Compound; Case; Theory; Remark; Log10 of the uptake rate on Ru(0001) over that on fluorinated SiO2 (150 °C); Log10 of the uptake rate on Ru(0001) over that on fluorinated SiO2 (250 °C); Log10 of the uptake rate on Ru(0001) over that on fluorinated SiO2 (350 °C)
bare Ru(0001) versus amorphous SiO2 with 4.1 F per nm²; initial uptake of tricarbonyl(trimethylenemethane)ruthenium with no inhibitor, precursor at 10 Pa; transition-state theory on r2SCAN+rVV10 (no better than guessing on published processes); "this method missed its lab check on sticking probabilities; first steps on ideal surfaces, not a film's selectivity; one patch of a glass that a learned potential made; the slab has a lower form; this approach missed its lab check on selectivity; uptake on Ru(0001) may be too high; uptake on fluorinated SiO2 may be too low"; 21.4; 18.0; 15.7